DFT results

TaCrSrBaO₆ (F4̄3m, No. 216), pressure: 6 GPa by GGA-PBEsol (remark: not the ground state) => net spin moment 0.30 Bohr magnetons per atom
HgMnSSe (Cm) by GGA-PBEsol (remark: not the ground state) => net spin moment 1.25 Bohr magnetons per atom
ZrCr2Mn (F-43m), on the lattice of TiCr2Mn by GGA-PBEsol => lowest optical phonon frequency at Γ (imaginary shown as negative) 289.9 cm^-1
intermetallic Ru₃Cu₂Al₅ (P4/mmm, No. 123) by MACE-MPA-0 (machine-learned potential) => ΔEf -0.52 eV atom⁻¹
magnesium mercury selenide (MgHg₂Se₃) (P6₃mc, No. 186) by GW (G₀W₀@r2SCAN) => calculated lowest direct bandgap 0.517 eV
PbBrI (R3̄m, No. 166), biaxially strained by -2% in the (0001) plane by HSE06+D3 => lowest optical phonon frequency at Γ (imaginary shown as negative) 11.01 cm^-1
K2Li2Cd2Se3S (C2) by GGA-PBEsol (remark: without LO-TO splitting) => highest Γ-point phonon frequency 351 cm^-1
intermetallic Ta₃Ru₄Cu (Pmmm, No. 47), +4.5% [001] uniaxial strain, lateral dimensions fixed by MACE-MPA-0 (machine-learned potential) (remark: without LO-TO splitting) => highest Γ-point phonon frequency 205 cm^-1